First-principles data

We ran PBEsol on zinc-blende boron phosphide (sheared by +3% between the [110] and [001] axes) and found that its calculated energy gap is 0.92 eV. Experimentally, unstrained BP (zinc blende, F-43m) has a band gap of 2.02 eV (single crystal, 298 K, indirect, photo-emf at Au contact).
When HgCd3S2Se2 (space group R3m, #160) (sheared by +1.12% between the [0001] and [11-20] axes) is calculated with HSE06, the calculated energy gap is 0.98 eV.
When cadmium stannate (Cd2SnO4) (space group Pbam, #55) (uniaxial [001] strain of +2.25%) is calculated with evGW@r2SCAN, the calculated energy gap is 1.91 eV.
When CdY (space group R-3m, #166) is calculated with PBEsol, the calculated energy gap is 0.00 eV.
When TaBiSe4 (space group I4_1/a, #88) is calculated with HSE06, the calculated energy gap is 1.05 eV.
We ran evGW0@r2SCAN on CsCl2 (space group C2/m, #12) (using the CsBr2 cell parameters) and found that its calculated energy gap is 5.98 eV.
We ran PBEsol on MoWTa2P4 (space group P3m1, #156) and found that its calculated energy gap is 0.00 eV.
We ran LDA on NaSe2F2 (space group C2/m) and found that its calculated energy gap is 0.00 eV.
We ran mTASK on Ga5P2As2Sb (space group Imm2, #44) (using the In5P2As2Sb cell parameters) and found that its calculated energy gap is 0.00 eV.
We ran HSE06 on Al4C2SSe (space group I-4, #82) and found that its calculated energy gap is 2.30 eV.
When Cu4Ni6LuLa (space group P6/mmm, #191) is calculated with HISS+SOC, the calculated energy gap is 0.00 eV.
We ran HISS on Zn3CdMg2Se6 (space group P3m1, #156) and found that its calculated energy gap is 2.73 eV.
When SnGe2Si5 (space group Pmm2, #25) (-3.6% equibiaxial strain in (100)) is calculated with LDA, the calculated energy gap is 0.00 eV.
When HfOS (space group P4/nmm) is calculated with r2SCAN, the calculated energy gap is 1.50 eV.
When ThSi2-type barium digermanide is calculated with r2SCAN-L, the calculated energy gap is 0.00 eV. Experimentally, BaGe2 (orthorhombic, Pnma) has a band gap of 1.0 eV.
We ran HSE06 on Cd3MgSe3Te (space group P3m1) and found that its calculated energy gap is 1.59 eV.
We ran B3PW91 on AgNaSe (space group F-43m, #216) and found that its calculated energy gap is 1.40 eV.
We ran HSE03 on NiTiZr (space group P4/nmm, #129) and found that its calculated energy gap is 0.00 eV.
We ran Hartree-Fock on zinc-blende cadmium telluride and found that its calculated energy gap is 7.33 eV. Experimentally, it has a band gap of 1.44 eV (β, 300 K).
When magnesium orthosilicate (Mg2SiO4) (space group P-3m1, #164) (+3.6% [11-20] uniaxial strain, lateral dimensions fixed) is calculated with r2SCAN, the calculated energy gap is 5.38 eV. In the lab, unstrained Mg2SiO4 (forsterite, Pnma) shows an optical gap of 7.5 eV (single crystal, onset of absorption, possibly excitonic, band gap may be higher, optical transmission).
When CaHfIr2Al (space group I-4m2) is calculated with SOGGA11, the calculated energy gap is 0.00 eV.
We ran HSE06 on CsC2O2 (space group C2/m) (+2.4% uniaxial strain along [010]) and found that its calculated energy gap is 4.23 eV.
We ran DD-r2SCANH on BiInK2I4Br2 (space group P1, #1) and found that its calculated energy gap is 2.53 eV.
We ran LDA on TiSiC2 (space group P-4m2, #115) (uniaxial [110] strain of -0.5%) and found that its calculated energy gap is 0.29 eV.